First-principles data

crystal; space group; case; method; remark; calculated band gap [eV]; expt.
ZrS2; C2/m; -; DD-r2SCANH; -; 1.88; ZrS2 (P-3m1): band gap 1.82 eV
Ta4Mo; R-3m; +2.25% uniaxial strain along [11-20]; OFR2; -; 0.00; -
Cs2MgH4; I4/mmm; +1.6% uniaxial strain along [100]; v2-sregTM; -; 3.01; -
In4PAsSb2; Pmm2; -0.5% biaxial strain in the (001) plane; HSE03; -; 0.18; -
scheelite-type CaWO4; -; -; M08-HX; -; 8.85; -
Sr2ZnNAs; P21/m; on the lattice of Ba2ZnNAs; DD-RSH-CAM; -; 1.15; -
InGeSbTe3; P3m1; -; LAK; doubtful: it relaxed to a cell whose proportions differ from the given one's by over 8%; 0.59; -
SrPbSO6; P312; -; PBEsol; -; 1.52; -
calcite-type ZnCO3; -; -3% biaxial strain in the (11-20) plane, other dimensions held; r2SCAN; -; 4.42; -
GaAl2NP2; P3m1; +1% biaxial strain in the (0001) plane; vdW-DF-C09; doubtful: the gap is so narrow that the bands may be crossed or inverted; 0.12; -
Cs2NaAlBrF5; I4mm; -; HSE06; -; 5.68; -
NbPd2; Immm; at 2 GPa; r2SCAN; -; 0.00; -
SnGeO4; I-4m2; +2% biaxial strain in the (001) plane, other dimensions held; PBEsol; -; 0.99; -
BaCN2; R-3m; -; HSE06; -; 4.04; -
FrLi3S2; P-3m1; -1% biaxial strain in the (10-10) plane; r2SCAN; -; 2.95; -
In3Ga3SbAs5; Pmm2; -; HSE06; -; 0.35; -